Q: What does r²SCAN+rVV10 give for (benzene)(1,3-cyclohexadiene)ruthenium adsorbed on Ru(0001), with a quarter layer of O in hcp hollows (2×2) (undissociated, 0.99 molecules/nm²)?
A: The shortest bond from adsorbate C to surface Ru is 2.40 Å, the shortest bond from adsorbate H to surface Ru is 1.91 Å, the largest change in C-H bond length on adsorption is 0.061 Å, the largest change in Ru-C bond length on adsorption is 0.049 Å and the largest change in C-C bond length on adsorption is 0.018 Å.